Ti4CuNi (P4/mmm) was studied in EAM (force field) (remark: doubtful: it relaxed to a cell whose proportions differ from the given one's by over 8%), where its bulk modulus B equals 114 GPa.

Within r²SCAN, K2Li2SrP2 (R-3m) (-3% biaxial strain in the (0001) plane) is found to have an atomic volume of 30.7 Å³ per atom.

Within HSE06, Ti3MoCo2Si2Ge (Amm2) is found to have a theoretical bandgap of 0.00 eV.

Within MN12-SX, Pb6S2SeTe3 (C2/m) (+1.5% biaxial strain in the (001) plane) is found to have a theoretical minimum direct band gap of 1.356 eV and a median optical transition energy of 3.068 eV.